DFT results

With r2SCAN meta-GGA, we obtain for As substituting for Si at the Σ3 (112)[1-10] symmetric tilt boundary in fluorite CoSi2 (substitutional at a Si site 1.2 Å from the GB plane, one solute per 1.04 nm²) (remark: not checked against measurements) a solute binding energy relative to a substitutional site in bulk CoSi2, negative if bound of 0.00 eV. Calculations on substitutional C on the Si site at the Si-terminated CoSi2(111)/Ti(0001) coincidence interface (substituting on the most compressed Si site, one solute atom per 0.86 nm², matched at 7:12 surface cells, rotated by 10.9°, Ti strained by -2.2% and -2.2%) with r2SCAN meta-GGA (remark: not checked against measurements; an idealized interface, with no sites tried inside the Ti; the partner has distorted; the host has moments that may be an artifact; the interface was relaxed in a higher electronic state) yield a solute binding energy relative to a substitutional site in bulk CoSi2, negative if bound of -1.56 eV. Calculations on Si-site Cl at the coincidence heterointerface of CoSi2(111) (Si termination) with Si3N4(0001) (β phase) (most compressed Si site, solute density 1/0.49 nm⁻², coincidence cell 4:1, twist 0°, ε(Si3N4) = -1.2%, -1.2%) with r2SCAN meta-GGA (remark: not checked against measurements; an idealized interface, with no sites tried inside the Si3N4) yield a solute binding energy relative to a substitutional site in bulk CoSi2, negative if bound of 0.27 eV. With r2SCAN meta-GGA, we obtain for Ti substituting for Co at the coincidence interface of Si-terminated CoSi2(111) with Ta-terminated WC-type TaN(0001) (substituting on the most open Co site, one solute atom per 0.86 nm², matched at 7:12 surface cells, rotated by 10.9°, TaN strained by -2.2% and -2.2%) (remark: not checked against measurements; an idealized interface, with no sites tried inside the TaN) a solute binding energy relative to a substitutional site in bulk CoSi2, negative if bound of -0.67 eV. With r2SCAN meta-GGA, we obtain for Cl substituting for Si at the coincidence interface of Si-terminated CoSi2(111) with bcc Ta(110) (areal solute density 1/1.22 nm⁻², commensurate 5:8 surface cells, θ = 24.7°, ε(Ta) = 0.5%, -1.5%) (remark: not checked against measurements; an idealized interface, with no sites tried inside the Ta) an energy change on moving the solute from a substitutional site in bulk CoSi2 to the most stable segregation site of -0.99 eV. Calculations on P substituting for Co at the coincidence interface of Si-terminated CoSi2(111) with Si-terminated 3C-SiC(111) (one solute atom per 1.10 nm², matched at 9:13 surface cells, rotated by 13.9°, SiC strained by 1.5% and 1.5%) with r2SCAN meta-GGA (remark: not checked against measurements; an idealized interface, with no sites tried inside the SiC) yield an energy change on moving the solute from a substitutional site in bulk CoSi2 to the most stable segregation site of -0.25 eV. Calculations on substitutional As on the Si site at the Si-terminated CoSi2(111)/Ru(0001) coincidence interface (areal solute density 1/0.86 nm⁻², commensurate 7:13 surface cells, θ = 5.2°, ε(Ru) = 2%, 2%) with r2SCAN meta-GGA (remark: not checked against measurements; an idealized interface, with no sites tried inside the Ru) yield an energy change on moving the solute from a substitutional site in bulk CoSi2 to the most stable segregation site of -0.24 eV. With r2SCAN meta-GGA, we obtain for S substituting for Co at the coincidence interface of Si-terminated CoSi2(111) with N-terminated wurtzite AlN(000-1) (substituting on the most open Co site, one solute atom per 1.10 nm², matched at 9:13 surface cells, rotated by 13.9°, AlN strained by 0.7% and 0.7%) (remark: not checked against measurements; an idealized interface, with no sites tried inside the AlN; the solute relaxes over 1 Å off that site) a solute binding energy relative to a substitutional site in bulk CoSi2, negative if bound of -0.60 eV.